DFT results

Q: What does DFT (LDA) give for ordered CdS0.25Te0.75 (space group Amm2) (remark: doubtful: it includes the strain energy of another functional's geometry)?
A: The formation energy is -0.35 eV/atom.